First-principles data

[r²SCAN] wurtzite aluminum nitride, O in an interstitial position (Oᵢ), ground-state configuration in each charge state (remark: not checked against measurements): trap level E_t − E_v (2−/0) = 2.71 eV, rate of change with pressure of E_T − E_V for the (0/-2) level = 4 meV/GPa, ∂(E_CBM − ε(0/-2))/∂P = 38 meV/GPa
[r²SCAN with HSE06 band edges] ferroelectric orthorhombic hafnium oxide, S dopant on an O site (S_O), substitutional site 4a, first coordination shell 3 × Hf and 1 × O, average site-to-neighbour distance 2.21 Å (remark: an unsure finite-size correction; the host's gap may be too narrow): trap level E_t − E_v (2+/4+) = 1.20 eV, trap depth E_c − E_t (2+/4+) = 4.88 eV
[DD-r²SCAN] CaF2 (Fm-3m), O on F's site next to interstitial H, in its lowest form at each charge (remark: the pair may not be bound; not checked against measurements): trap level E_t − E_v (1+/2+) = 2.93 eV, rate of change with pressure of E_T − E_V for the (+2/+1) level = -54 meV/GPa, ∂(E_CBM − ε(+2/+1))/∂P = 125 meV/GPa
[DD-RSH-CAM] zincblende silicon carbide, Mn substitutional on C (remark: less sure for a partly filled d or f shell; this method missed its lab check): trap level E_t − E_v (1+/2+) = 1.90 eV, trap depth E_c − E_t (1+/2+) = 0.54 eV
[r²SCAN] hexagonal La2O3 (P-3m1), Si on La's site next to interstitial H, in its lowest form at each charge (remark: not checked against measurements): trap level E_t − E_v (0/2+) = 2.77 eV, rate of change with pressure of E_T − E_V for the (+2/0) level = -10 meV/GPa, ∂(E_CBM − ε(+2/0))/∂P = 12 meV/GPa
[r²SCAN with HSE06 band edges + a hydrogenic model with r²SCAN's band mass] ordered Ge₀.₂₅Si₀.₇₅ (P4̄m2), K in an interstitial position (Kᵢ), alloy with ordered site occupancies (remark: a lower state may be missing; this method missed its lab check): trap level E_t − E_v (0/1+) = 0.90 eV, trap depth E_c − E_t (0/1+) = 0.03 eV
[HSE] interstitial S inside the layer in free-standing monolayer WS2 (2H) under 2% biaxial tension (remark: the same atoms are lower as another defect; an unsure charge correction; such values missed their lab check): trap level E_t − E_v (2−/0) = 2.29 eV, trap depth E_c − E_t (2−/0) = -0.41 eV, vacuum-aligned ε(0/-2) = -3.74 eV
[r²SCAN+rVV10 with HSE06 band edges + a hydrogenic model with r²SCAN's band mass] rhombohedral Sb2Te3 (R-3m), Si on Te's site, on the 3a site with 6 Sb neighbours at a mean 3.17 Å (remark: an unsure finite-size correction; spin-orbit coupling matters here, and is left out; this method missed its lab check): trap level E_t − E_v (1−/0) = 0.00 eV, trap depth E_c − E_t (1−/0) = 0.43 eV, trap level E_t − E_v (2−/1−) = 0.00 eV, trap depth E_c − E_t (2−/1−) = 0.43 eV
[r²SCAN+rVV10 + spin-orbit coupling] Te substituting for S in free-standing monolayer GaS (remark: such values missed their lab check): trap level E_t − E_v (0/1+) = -0.33 eV, trap depth E_c − E_t (0/1+) = 3.13 eV, vacuum-aligned ε(+1/0) = -6.82 eV, trap level E_t − E_v (2−/0) = 3.55 eV, trap depth E_c − E_t (2−/0) = -0.74 eV, vacuum-aligned ε(0/-2) = -2.94 eV
[r²SCAN] IGZO (InGaZnO₄) (P2/m), O vacancy defect (Vac_O), ordered cations, ground-state configuration in each charge state (remark: its two charges lie on unlike sites or axes; not checked against measurements): trap level E_t − E_v (0/2+) = 1.51 eV, rate of change with pressure of E_T − E_V for the (+2/0) level = -40 meV/GPa, ∂(E_CBM − ε(+2/0))/∂P = 60 meV/GPa
[HSE] N_Se in free-standing puckered monolayer SnSe (remark: the defect holds the carrier little better than the perfect sheet does; an unsure charge correction; such values missed their lab check): trap level E_t − E_v (2−/1−) = 1.74 eV, trap depth E_c − E_t (2−/1−) = -0.14 eV, vacuum-aligned ε(-1/-2) = -3.04 eV
[HSE] Al₇BN₈ (Cm), Y dopant on an Al site (Y_Al), chemically ordered alloy, 4b site, 4 N neighbors, mean bond length 1.90 Å (remark: the host's gap may be too narrow): trap level E_t − E_v (2+/3+) = 0.54 eV, trap depth E_c − E_t (2+/3+) = 4.52 eV
[HSE] carbon (C) (Fd3̄m), substitutional In (In_C), ground-state configuration in each charge state: trap level E_t − E_v (0/1+) = 0.71 eV, rate of change with pressure of E_T − E_V for the (+1/0) level = 1 meV/GPa, ∂(E_CBM − ε(+1/0))/∂P = 4 meV/GPa
[G0W0 from r²SCAN + r²SCAN relaxation energies] bixbyite yttrium oxide, C dopant on an Y site (C_Y), 24d Wyckoff site with 6 oxygen neighbors, average site–O distance 2.28 Å (remark: a charge may not be stable; the host's gap may be too narrow; not converged with the cell's size; not checked against measurements): trap level E_t − E_v (2−/1−) = 5.64 eV
[PBEsol on r²SCAN geometries] an extra Mg atom in phosphosilicate glass with one P to eight Si, mean over cells' lowest sites (remark: not checked against measurements; the glass is a bond-switching model): trap level E_t − E_v (0/2+) = 2.26 eV
[r²SCAN+rVV10 + spin-orbit coupling] Sb_Ge in free-standing puckered monolayer GeS (remark: an unsure charge correction; such values missed their lab check): trap level E_t − E_v (2−/1−) = 2.80 eV, trap depth E_c − E_t (2−/1−) = -0.85 eV, vacuum-aligned ε(-1/-2) = -2.53 eV